Task: estimate the HSE06 hybrid DFT result for BaRhIrSn₂ in P4/nmm.
Answer: density of electronic states g(E) within roughly 0.4 eV on either side of the Fermi level 0.520 states/eV per atom

Task: estimate the rev-vdW-DF2 result for AsP3 in R3m.
Answer: density of electronic states g(E) within roughly 0.4 eV on either side of the Fermi level 0.203 states/eV per atom

Task: estimate the HSE06 hybrid DFT result for Pb substituting for Al (site 1 of 2) in D022 TaAl3 in I4/mmm (1 in 27).
Answer: density of electronic states g(E) within roughly 0.4 eV on either side of the Fermi level 0.141 states/eV per atom

Task: estimate the HSE06 hybrid DFT result for the neutral silicon vacancy (site 1 of 7) in ordered Ge₀.₀₆₂₅Si₀.₉₃₇₅ in R3 (periodic cell with 32 atoms).
Answer: density of electronic states g(E) within roughly 0.4 eV on either side of the Fermi level 0.142 states/eV per atom

Task: estimate the r2SCAN meta-GGA result for the neutral gold vacancy in Ti₃AuN₂ in P6₃/mmc (periodic cell with 48 atoms).
Answer: density of electronic states g(E) within roughly 0.4 eV on either side of the Fermi level 0.563 states/eV per atom

Task: estimate the vdW-DF2 result for the neutral strontium vacancy in SrAgAl₆ in P4/mmm (periodic cell with 32 atoms).
Answer: density of electronic states g(E) within roughly 0.4 eV on either side of the Fermi level 0.290 states/eV per atom

Task: estimate the r²SCAN+rVV10 result for Ti4AgC3 in P63/mmc.
Answer: density of electronic states g(E) within roughly 0.4 eV on either side of the Fermi level 0.427 states/eV per atom

Task: estimate the r2SCAN meta-GGA result for a nitrogen dopant on a sulfur site (site 1 of 2) in ordered PtS₀.₅SeTe₀.₅ in Cm (1 in every 6 substituted).
Answer: density of electronic states g(E) within roughly 0.4 eV on either side of the Fermi level 0.198 states/eV per atom

Task: estimate the r²SCAN+SOC result for a magnesium dopant on a gallium site (next to 3 N) in Ga₄N₃As in Cm (1 in every 16 substituted).
Answer: density of electronic states g(E) within roughly 0.4 eV on either side of the Fermi level 0.056 states/eV per atom

Q: What does DFT (PBEsol) give for the neutral yttrium vacancy in YPd₄P₂ in P4₂/mnm (periodic cell with 28 atoms)?
A: The density of electronic states g(E) within roughly 0.4 eV on either side of the Fermi level is 0.557 states/eV per atom.

Q: What does HSE06 hybrid DFT give for a nitrogen dopant on an oxygen site in tetragonal SrCuO₂ (1 in every 16 substituted)?
A: The density of electronic states g(E) within roughly 0.4 eV on either side of the Fermi level is 0.213 states/eV per atom.

Task: estimate the r²SCAN+SOC result for NbZn₂Ga in P4/mmm.
Answer: density of electronic states g(E) within roughly 0.4 eV on either side of the Fermi level 0.211 states/eV per atom

Task: estimate the optB88-vdW result for a neutral C-on-N antisite (site 1 of 2) in Hf5ZrC4N2 in P3m1 (48-atom cell).
Answer: density of electronic states g(E) within roughly 0.4 eV on either side of the Fermi level 0.174 states/eV per atom

Task: estimate the r2SCAN meta-GGA result for LaRhGa in P4/nmm.
Answer: density of electronic states g(E) within roughly 0.4 eV on either side of the Fermi level 0.677 states/eV per atom

Q: What does mTASK give for a rhenium dopant on a nickel site (site 1 of 2) in SrNi₄O₈ in R3̄m (1 in every 8 substituted)?
A: The density of electronic states g(E) within roughly 0.4 eV on either side of the Fermi level is 0.204 states/eV per atom, the DOS spin polarization near EF is 36.02 %, the total spin moment ms of the cell is 6.985 Bohr magnetons and the largest atomic spin magnetic moment is 1.761 Bohr magnetons.

Task: estimate the r2SCAN meta-GGA result for a manganese dopant on a copper site in Pt₄Cu₂Al₉ in P1̄ (1 in every 4 substituted).
Answer: density of electronic states g(E) within roughly 0.4 eV on either side of the Fermi level 0.238 states/eV per atom

Q: What does r2SCAN meta-GGA give for a manganese dopant on an iron site in FeNi₅P in P4/mmm (1 in every 4 substituted)?
A: The density of electronic states g(E) within roughly 0.4 eV on either side of the Fermi level is 0.486 states/eV per atom, the DOS spin polarization near EF is -17.64 %, the total spin moment ms of the cell is 19.83 Bohr magnetons and the largest atomic spin magnetic moment is 3.877 Bohr magnetons.

Task: estimate the WC result for MoN in P6₃/mmc.
Answer: density of electronic states g(E) within roughly 0.4 eV on either side of the Fermi level 0.452 states/eV per atom

Q: What does HSE06 hybrid DFT give for a silicon dopant on an arsenic site in Ni₅GaAs in P4/mmm (1 in every 4 substituted)?
A: The density of electronic states g(E) within roughly 0.4 eV on either side of the Fermi level is 0.261 states/eV per atom.

Task: estimate the DFT (PBEsol) result for Mg2CeSi2 in P4/mmm (remark: doubtful: the average over energy may be far from the value at the Fermi level itself, and can even change the other way).
Answer: density of electronic states g(E) within roughly 0.4 eV on either side of the Fermi level 1.807 states/eV per atom

Task: estimate the DFT (PBEsol) result for Ta3V2C5 in C2/m.
Answer: density of electronic states g(E) within roughly 0.4 eV on either side of the Fermi level 0.381 states/eV per atom

Task: estimate the SCAN+rVV10 result for the neutral aluminum vacancy (site 1 of 9) in PtNiAl₃ in P3m1 (periodic cell with 45 atoms).
Answer: density of electronic states g(E) within roughly 0.4 eV on either side of the Fermi level 0.269 states/eV per atom

Task: estimate the r2SCAN meta-GGA result for a lead dopant on a platinum site (site 2 of 2) in Pt₃Ni₅ in C2/m (1 in every 9 substituted).
Answer: density of electronic states g(E) within roughly 0.4 eV on either side of the Fermi level 0.996 states/eV per atom, DOS spin polarization near EF -61.16 %, total spin moment ms of the cell 13.15 Bohr magnetons and largest atomic spin magnetic moment 0.915 Bohr magnetons

Q: What does rVV10 give for an arsenic dopant on a selenium site (site 6 of 7) in ordered HfSe₁.₇₅Te₀.₂₅ in P3m1 (1 in every 21 substituted)?
A: The density of electronic states g(E) within roughly 0.4 eV on either side of the Fermi level is 0.205 states/eV per atom.

Q: What does DFT-LDA give for a copper dopant on an aluminum site in Fe₂Al₃Si in Fd3̄m (1 in every 12 substituted)?
A: The density of electronic states g(E) within roughly 0.4 eV on either side of the Fermi level is 0.584 states/eV per atom.

Q: What does r2SCAN meta-GGA give for neutral antisite nitrogen on the carbon sublattice in Hf₂CN in R3m (periodic cell with 28 atoms)?
A: The density of electronic states g(E) within roughly 0.4 eV on either side of the Fermi level is 0.296 states/eV per atom.

Q: What does r2SCAN meta-GGA give for neutral antisite nickel on the titanium sublattice in Ti₂MoNi₉ in P4/mmm (periodic cell with 48 atoms)?
A: The density of electronic states g(E) within roughly 0.4 eV on either side of the Fermi level is 0.929 states/eV per atom.

Task: estimate the optB88-vdW result for ordered Hf₀.₂₅Zr₀.₇₅S₀.₂₅Te₁.₇₅ in P3m1.
Answer: density of electronic states g(E) within roughly 0.4 eV on either side of the Fermi level 0.325 states/eV per atom

Q: What does HSE06 hybrid DFT give for a nitrogen dopant on an oxygen site (site 2 of 3) in Ti₈CO₄ in P4̄m2 (1 in every 8 substituted)?
A: The density of electronic states g(E) within roughly 0.4 eV on either side of the Fermi level is 0.462 states/eV per atom.

Task: estimate the HISS result for a zirconium dopant on an yttrium site (next to 1 Sc, 8 Y and 4 Zn) in Y₂ScZn in P4mm (1 in every 16 substituted).
Answer: density of electronic states g(E) within roughly 0.4 eV on either side of the Fermi level 0.805 states/eV per atom

Q: What does HSE06 hybrid DFT give for the neutral calcium vacancy in CaMnAsH in P4/nmm (periodic cell with 32 atoms)?
A: The density of electronic states g(E) within roughly 0.4 eV on either side of the Fermi level is 0.161 states/eV per atom, the DOS spin polarization near EF is 40.69 %, the total spin moment ms of the cell is 37.46 Bohr magnetons and the largest atomic spin magnetic moment is 4.398 Bohr magnetons.

Task: estimate the r2SCAN meta-GGA result for the neutral rhodium vacancy in Rh₂Pt in I4/mmm (periodic cell with 27 atoms).
Answer: density of electronic states g(E) within roughly 0.4 eV on either side of the Fermi level 1.391 states/eV per atom